Simulation summary

Compound	Space group	Case	Functional	Remark	Effective mass of electrons [m_0]	lab value
Ga4SrSe7	Pmn21	-	HSE06 with spin-orbit coupling where it matters, over all directions	-	0.27	-
SnK2P2S6	P-3	-	HSE06 with spin-orbit coupling where it matters	-	0.33	-
CdMn2Cl6	P-31m	-	HSE06 with spin-orbit coupling where it matters	without spin-orbit coupling	0.55	-
NbSeSCl2	C2/m	carriers: electrons	HSE06 with spin-orbit coupling where it matters, over all directions	-	0.83	-
TiLi2Cl6	P-31m	-	r2SCAN+rVV10, without spin-orbit coupling, over all directions	-	7.09	-
SnIn2ZnP4	I-42m	-	HSE06 with spin-orbit coupling where it matters, over all directions	-	0.11	-
Nb2Mg4O9	P-3c1	-	r2SCAN	-	1.69	-
InSc3S6	R3	-	r2SCAN+rVV10, without spin-orbit coupling, over all directions	-	0.89	-
Ga5Lu3O12 garnet	-	-	r2SCAN, without spin-orbit coupling, over all directions	-	0.33	-
BaGe2O5	C2/c	-	r2SCAN, without spin-orbit coupling, over all directions	-	0.47	-
delafossite InCuO2	-	-	HSE06 with spin-orbit coupling where it matters, over all directions	-	0.47	-
ZrAg2Sr2S5	C2/m	-	r2SCAN, without spin-orbit coupling, over all directions	-	0.57	-
BaTe3	P-421m	-	r2SCAN, without spin-orbit coupling, over all directions	-	0.63	-
kesterite Cu2ZnSnSe4	I-4	-	HSE06 with spin-orbit coupling where it matters, over all directions	-	0.11	-
Al2Si2O7	C2/c	-	HSE06 with spin-orbit coupling where it matters, over all directions	-	0.44	-
rock-salt PbTe	-	carriers: electrons	HSE06 with spin-orbit coupling where it matters, over all directions	-	0.05	electron mass = 0.22 m_e (mean value)